At the r²SCAN level, tetragonal Mg1 Rh9 V2 in P4/mmm shows a V 3d projected DOS at the Fermi level (states/eV per V atom) of 0.89 and a Rh 4d projected DOS at the Fermi level (states/eV per Rh atom) of 0.72. At the r2SCAN shifted to the HSE06 gap with spin–orbit coupling level, orthorhombic Pb1 Sr2 Te3 in Immm shows a zero-frequency electronic refractive index of 2.97, a high-frequency dielectric constant of 8.84, an index of refraction at 589 nm of 3.31, a long-wavelength Δn of 0.407, a birefringence value (Δn) at λ = 589 nm of 0.842 and a photon energy hν at the 1 per micron onset of direct absorption of 1.84 eV. At the r2SCAN+rVV10 level, SrCeAgSe3 in Cmcm shows an energy above the convex hull of 5 meV/atom, an energy of cohesion of 4.68 eV atom⁻¹ and a mass per unit volume of 5.92 g/cm^3. According to r²SCAN, cubic Ni6 Si2 Y3 in Im-3m has an imaginary dielectric function ε$_{2}$ (interband only) at 3 eV of 12 and an imaginary dielectric function ε$_{2}$ (interband only) at 5 eV of 6.9.